According to r2SCAN, a free-standing 3.11 nm thick (110) film of CuAl2 [I4/mcm] (29 atomic layers, both faces Al-terminated and cut 1.35 Å above the next Al layer, with 4.9 H atoms/nm² adsorbed in an ordered layer on the top face, 300 K, current along [001], by projection on atomic spheres) has a share of the ballistic conductance (on the adsorbed H) of 0.1 %, a share of the ballistic conductance (layer 1 from the top, Al) of 2.2 %, a share of the ballistic conductance (layer 2 from the top, Al) of 1.3 %, a share of the ballistic conductance (layer 3 from the top, Cu) of 6.5 %, a share of the ballistic conductance (layer 4 from the top, Al) of 1.2 % and a share of the ballistic conductance (layer 5 from the top, Al) of 2.9 %. According to r2SCAN, a freestanding 1.11-nm-thick (110)-oriented thin film of TaC (tantalum monocarbide) [Fm-3m, #225] (7 atomic layers, 300 K, current along [1-10], by projection on atomic spheres) has a share of the ballistic conductance (layer 1 from the top, Ta/C) of 20.6 %, a share of the ballistic conductance (layer 2 from the top, Ta/C) of 11.4 %, a share of the ballistic conductance (layer 3 from the top, Ta/C) of 9.9 % and a share of the ballistic conductance (layer 4 from the top, Ta/C) of 16.1 %.